| Crystal | Space group | Method | Remark | net spin moment [Bohr magnetons per atom] |
|---|---|---|---|---|
| V9Nb2SiB6 | P4/mcc | DFT-r2SCAN | - | 0.00 |
| SrRa3Si2O8 | C2/c | DFT-r2SCAN | - | 0.00 |
| Cs2SbCl6 | I41/amd | HSEsol | - | 0.00 |
| PdMn3P4 | P21/m | DFT-r2SCAN | - | 0.00 |
| RuMg3O5 | P-1 | DFT-r2SCAN | - | 0.00 |
| Ta2EuS6 | P-3 | DFT-r2SCAN | - | 0.78 |
| NdZr3Ta2 | P-3m1 | DFT-r2SCAN | 4f moments left out | 0.00 |
| Mn2GeO4 (manganese orthogermanate) | Pnma | r2SCAN+U | - | 0.00 |